Simulation summary

PBE gives the (110) CaC2-type LuC₂ surface in I4/mmm a γ_surf of 0.66 J/m².
r²SCAN+rVV10 predicts that In₂HfI₆ in P2₁/c has a density of 5.55 g/cc, a formation energy ΔE_cp relative to the most competing phases of -22 meV/atom and a cohesive energy of 3.12 eV atom⁻¹.
r²SCAN+rVV10 predicts that the (001) surface of PoOCl2 in P21/m has a valence band maximum below the vacuum level of 8.20 eV.
r²SCAN gives La₆WO₁₂ in R3̄ a magnetic moment per atom of 0.00 μB/atom.